Calculated properties

HoPt₂(100) slab (Fd-3m), terminated by half a plane of Ho, with 2 Pt beneath / r2SCAN meta-GGA / surface formation energy: 1.60 J/m2
TiSnO₄ (I4₁md), F substitutional on O, 8b site (0, 0.2, 0.24) / HSE06 hybrid DFT (remark: further charges may be stable) / (+1/0) defect level above the top of the valence band: 3.13 eV / donor ionization energy (+1/0): 0.31 eV
BaMgBiF (P4/nmm), interstitial H, defect formation energy minimized over growth conditions / r²SCAN+rVV10 with HSE06 band edges (remark: further charges may be stable) / formation energy (charge +1, Fermi level at VBM): 1.40 eV / formation energy (charge -1, Fermi level at VBM): 2.22 eV
MgSe₀.₁₁₁Te₀.₈₈₉ (F-43m), configurationally random alloy / HSE06 hybrid DFT / E_c(X) − E_VBM: 3.52 eV
Ag₂InGaS₄ (I-4), antisite Ag on the In sublattice / HSE06 hybrid DFT / acceptor ionization energy (0/-1): 0.53 eV / (0/-1) defect level below the bottom of the conduction band: 1.30 eV / (-1/-2) defect level above the top of the valence band: 1.08 eV / (-1/-2) defect level below the bottom of the conduction band: 0.75 eV
Cu₂Al₂TeS₃ (C2), missing Cu atom, defect formation energy minimized over growth conditions / r²SCAN with HSE06 band edges / formation energy (charge 0, Fermi level at VBM): 1.05 eV / formation energy (charge -1, Fermi level at VBM): 1.16 eV
calcium metaphosphate (Cc), Mg substitutional on Ca, Wyckoff position 4a (-0.0, 0.43, 0.51) / r²SCAN with HSE06 band edges / (+1/0) defect level above the top of the valence band: 1.38 eV / donor ionization energy (+1/0): 6.32 eV / (0/-2) defect level above the top of the valence band: 6.18 eV / (0/-2) defect level below the bottom of the conduction band: 1.52 eV
Nb₂GeSiSb₂(101) slab (P-4m2), terminated by half a plane of Sb, with Ge beneath / r2SCAN meta-GGA / work function φ: 4.60 eV